First-principles data

We ran r2SCAN on the (10-10) surface of Pd2Al3 in P-3m1 (D513 structure, 18.2 Å slab, relaxed in the 1×1 cell, cut between atomic planes 1.22 Å apart, with Al outermost on one side and Pd and Al on the other, on the side cut with Al outermost, for the Al atom 2.43 Å below the outermost atom) and found that its outward displacement from the bulk site is -0.07 Å, its lateral displacement from the bulk site is 0.02 Å, its Bader charge is 1.68 e and its shortest Al-Pd distance is 2.513 Å. We ran r2SCAN+rVV10//rev-vdW-DF2 on Rh(CH2CHCH2)_ads → Rh_ads + CH2CHCH2_ads on rhodium (100) (remark: this method puts whole depositions too far uphill) and found that its reaction energy (each species adsorbed separately) is -0.12 eV. We ran LAK on H interstitial in an amorphous Ta2O5 stack sandwiched between TiN(001) electrodes, with 5.2 more O atoms per nm² (depth in electrode 3.3 Å (from interface 1), sheet density 8.6×10¹³ cm⁻²) (remark: one site in one model; only its sign was checked against measurements) and found that its shift of the electron barrier (positive if the effective work function rises) is 0.01 eV. We ran LAK on r2SCAN geometries on an In atom (bonded to 5 O; 3.34 Å from the defect) at an O vacancy holding two H (charge 0; as two H on metals; the missing O was bonded to 2 In and 1 Ga; nearest metals Ga at 1.7 Å, In at 2.2 Å, In at 2.2 Å, In at 3.6 Å and Ga at 3.7 Å) in amorphous ternary oxide containing indium and gallium in a mole ratio of 1 to 1 (remark: such values missed their lab check, which had only other elements; a learned potential made the glass) and found that its quadrupole coupling C_Q of ¹¹⁵In is 154 MHz. When HNMe2 adsorbed on GaN(0001), with three F for every four top Ga atoms (adsorbed as the whole molecule, 0.95 per square nanometre) is calculated with rev-vdW-DF2//r2SCAN+rVV10 (remark: not checked against measurements; the slab has an unscreened polarization field; a bond of the surface opens), the adsorption energy (negative if bound) is -2.11 eV. We ran r2SCAN on a Ga atom (bonded to 4 O at 1.82 to 1.93 Å) in amorphous indium gallium zinc oxide with an atomic ratio of In:Ga:Zn = 3:1:1 (defect-free, melt-quenched sample 7) (remark: such values missed their lab check; a learned potential made the glass) and found that its quadrupole coupling C_Q of ⁷¹Ga is -16.0 MHz and its field-gradient asymmetry η is 0.66. We ran rev-vdW-DF2 on the band of the Al-O stretch of OH bonded to Al (mixed with the antisymmetric Al-O stretch of OH bonded to three Al; the 3rd highest in wavenumber of 3 such; one mode per cell) on amorphous Al2O3 with 7.2 OH per nm² (1.1 nm² cell) (remark: such values missed their lab check in r2SCAN+rVV10; one small patch, and a learned potential made the glass; less sure, as it couples to atoms that were held) and found that its harmonic wavenumber is 656 cm-1. We ran RPBE on rescaled r2SCAN geometries on a free-standing (112) nanofilm (thickness 1.09 nm) of tetragonal niobium monophosphide in I41md, tetragonal (asymmetric slab of 10 atomic layers, ordered O adlayer of 3.4 atoms/nm² on the Nb-terminated top surface, T = 300 K, transport along [1-10]) (remark: not checked against measurements; for the clean film: functionals differ widely on its moments) and found that its ratio to the clean film's ballistic conductance (along the same crystal direction) is 0.564. We ran PBEsol (partly with r2SCAN force constants) + T-matrix and Boltzmann transport on Y on Ga's site in ZnInGaO4 in R3m (ordered model, neutral, 1e20 defects/cm³) (remark: the same calculation in r2SCAN missed its lab check; the real, disordered material conducts heat much less well) and found that its mean phonon-defect scattering rate from the mass change alone (1.5 THz) is 0.048 ns⁻¹. We ran HSE06 on an O vacancy with 2 N in place of 2 O beside it near the interface of Al2O3 on GaN(0001) (0.8 Å deep in a-Al2O3 on Ga-face GaN (0001), interface 1) (remark: one site in one model; a metastable level; its depth differs with its charge; this method missed its lab check) and found that its transition level above valence band of GaN (-1/-2) is 2.54 eV. When polar orthorhombic (Pca21) Hf0.5Zr0.5O2 (clamped to the polar phase's (101) plane at -2% biaxial strain, in its own lowest orientation, one quasi-random Hf16Zr16O64 cell) is calculated with r2SCAN (remark: not checked against measurements), the energy relative to the polar Pca21 film is 0.0 meV per formula unit. We ran rev-vdW-DF2 on bilayer BN (0° twist, sliding from Ab Bc to Ab Ca) (stacking written from the bottom layer up, anion sites capitalized) (remark: not checked against measurements) and found that its peak interlayer shear stress is 263 MPa.